According to r²SCAN, Ia-3 In2O3 with 4.8×10²⁰ Ta atoms/cm³ occupying 1.56% of the In positions (ordered neutral dopant array, site with 6 oxygen neighbours, undoped r2SCAN cell, site symmetry 2) (remark: not checked against measurements; another form is close in energy, and other methods may prefer it) has a mean NN distance d_NN of Ta of 2.019 Å, a shortest distance from Ta to an atom in its first coordination shell of 1.956 Å, a maximum nearest-neighbor (NN) distance d_max of Ta of 2.132 Å, an off-site displacement of the tantalum atom of 0.02 Å, a mean radius R_1 of the replaced atom's first coordination shell in the dopant-free host of 2.189 Å and a mean lattice strain Δa/a on cell relaxation of 0.121 %.